First-principles data

Formula	Symmetry	System	Functional	Formation energy per atom [eV atom⁻¹]
YAlH3F9	R3	-	r2SCAN meta-GGA	-3.03
defect chalcopyrite CoGa2S4	-	-	r2SCAN meta-GGA	-0.74
Cs5Rb3Sn4Cl16	Pmc21	-	r2SCAN+rVV10	-1.85
Fe2O(PO4)	P-1	-	r2SCAN+U	-2.06
RbVWBr6	P312	-	r2SCAN+U+rVV10	-1.12
FeMo2O4	Cmcm	-	r2SCAN+U	-1.71
CuVO3	P2_1/m	without spin polarization	r2SCAN meta-GGA	-1.88
Ag6W4S11	P21/m	-	r2SCAN meta-GGA	-0.54
MgBe4O5	Cmc2_1	-	r2SCAN meta-GGA	-2.92
Zr5Te4	I4/m	-	r2SCAN+rVV10	-0.98
NaLiBe3O4	P-6m2	-	r2SCAN+rVV10	-2.38
NaAlGe	P4/nmm	-	DFT (PBE)	-0.20